modderite (CoAs), reaction: uptake_S / the RPA on a reaction (on r2SCAN's orbitals) / energy given off on taking up solid S by the RPA: 0.99 eV per S atom
Fe5 Mn5 Si6 [Amm2] / the RPA on a reaction (on r2SCAN's orbitals) / energy given off on taking up solid S by the RPA: 1.92 eV per S atom